Calculated properties

PBEsol gives wurtzite CdS [P6_3mc] (remark: doubtful) a 300 K lattice thermal conductivity (LTC) transverse to the c axis of 14.34 W m-1 K-1 and an average lattice thermal conductivity of the isotopically pure crystal at 300 K of 15.32 W m-1 K-1. In the lab, CdS (P63mc) shows a thermal conductivity of 14 W/(m K) (greenockite, in the basal plane). PBEsol predicts that delafossite CuGaO2 [R-3m] (remark: doubtful) has a 300 K lattice thermal conductivity (LTC) transverse to the c axis of 21.99 W m-1 K-1 and a lattice thermal conductivity κL along c at 300 K of 41.44 W m-1 K-1.